First-principles data

Cu (Fm-3m, no. 225), Ru-S pair (Ru on Cu's site and S on Cu's site), 108-site supercell by DFT-r2SCAN => d(Ru–S) in the lowest-energy structure found 2.30 angstrom